DFT results

Formula  Case  Functional  Remark  Result
α-cristobalite SiO2(101) with 4.9 single silanols per nm²  reaction O-AlEt2* + H → O-AlEt* + C2H6 (ligand's removal by a hydrogen atom; following O-H* + AlEt3 → O-AlEt2* + C2H6; the grafted Al is bonded to one O and one OH of the surface), 1.63 nm² cell  RPBE//r²SCAN+rVV10  not checked against measurements  intrinsic activation energy (adsorbed state to transition state) 0.69 eV; TS energy relative to isolated reactants 0.75 eV; transition-state energy relative to the adsorbed products 2.07 eV; largest energy rise from any state to any later state along the reaction coordinate, including product desorption 0.75 eV
amorphous La2Hf2O7 network  reaction La-O + NH3 → La-NH2 + H-O of one molecule with one La-O bond, at the bond with the lowest TS energy found  r²SCAN on r²SCAN+rVV10 geometries  barely checked against measurements; a learned potential made the glass; probably about 0.2 eV too low, to judge by coupled cluster on molecules; the search is unsure in glasses with a metal  energy barrier relative to the most stable pre-reaction complex at the bond 0.14 eV